{"formula": "hexagonal Ru₂Si", "sg": "P6₃/mmc, no. 194", "xc": "PBEsol", "formation energy [eV per atom]": -0.19}
{"formula": "rhombohedral TiBi₂FeO₆", "sg": "R3, no. 146", "xc": "r2SCAN", "theoretical band gap [eV]": 0.54}
{"formula": "orthorhombic GaAl₂PAs₂", "sg": "Imm2, no. 44", "case": "-3% equibiaxial strain in (100), other strain components zero", "xc": "PBEsol", "lowest optical phonon at the zone centre (negative if imaginary) [cm⁻¹]": 82.36, "mean electronic relative permittivity": 9.809, "long-wavelength refractive index (mean over directions)": 3.132}
{"formula": "trigonal Fe₇Co₂", "sg": "P3̄m1, no. 164", "xc": "PET-OMat-S (machine-learned potential)", "lowest optical phonon at the zone centre (negative if imaginary) [cm⁻¹]": 141.7}